Calculated properties

HSE06 predicts that triclinic BaVSn2F8 (010) [P-1] (11.0 Å thick film) has a maximum atom-resolved spin moment of 2.366 μ_B.

PET-MAD-S 1.6 (machine-learned potential) gives monoclinic ordered Mo2As2.5P0.5 [Cm] an aggregate shear-wave velocity V_S of 3.400 km s⁻¹ and a Debye temperature derived from elastic moduli of 431.8 K.

PBEsol predicts that a film, in (100) orientation, of SrPd4Si4 (thickness ≈ 8 Å, indices referred to the ordered cell, Ni substituted for the outermost Pd) has an E_vac − E_F of 4.25 eV.

r2SCAN+rVV10 predicts that monoclinic CoRhAs2 (010) [P21/m] (3.5 Å thick film) (remark: doubtful: it includes the strain energy of another functional's geometry) has a specific surface energy of 0.79 J m⁻².

r2SCAN predicts that a neutral Au vacancy in YAuO2 [R-3m] (28-atom cell) has a maximum atom-resolved spin moment of 0.091 μ_B.

BEEF-vdW predicts that rhombohedral Ti3Ni4 [R-3] has a near-Fermi-level density of states (DOS, window half-width ≈ 0.4 eV) of 0.937 states/eV per atom.

LDA gives trigonal Ge3SeTe2 (11-20) [P3m1] (4.1 Å thick film) (remark: doubtful: it includes the strain energy of another functional's geometry) a specific surface energy of 0.37 J m⁻².

r2SCAN predicts that the neutral Mo_Ga defect in hexagonal MoMnGaC [P63mc] (32-atom host supercell) has a largest atomic shift in the host crystal of 0.055 Å.

HSE06 predicts that tetragonal Mg3Sc4Rh (110) [P4/mmm] (6.9 Å thick film) has a calculated band gap E_g of 0.00 eV.

PET-MAD-S 1.6 (machine-learned potential) gives monoclinic ordered CuAlS1.5Te0.5 [C2] a bulk modulus of 73 GPa.

PET-OMat-S (machine-learned potential) predicts that rhombohedral Ti2PdCu2Zn2 (10-11) [R-3m] (3.6 Å thick film) has a specific surface energy of 1.54 J m⁻².

PBEsol predicts that rhombohedral ScGaO3 [R3] has a calculated maximum gap around the Fermi energy of 4.023 eV and a calculated gap between the highest occupied and lowest unoccupied levels of 4.023 eV.

r2SCAN gives a film, in (11-20) orientation, of TiAuAl (about 11 Å thick, with gallium in place of the outermost aluminum) a net magnetic moment μ of 0.31 μB per atom.

HISS predicts that the (100) surface of MgY4Te5 [I4/m] (9.6 Å film) has a near-Fermi-level density of states (DOS, window half-width ≈ 0.2 eV) of 0.403 states/eV per atom.

HSE06+D3 predicts that a sheet of BSe [Fmm2] (1 layer) has an E_vac − E_CBM of 2.63 eV.

M06-SX gives orthorhombic AgGa2AsS2 [F222] a calculated band gap E_g of 1.32 eV.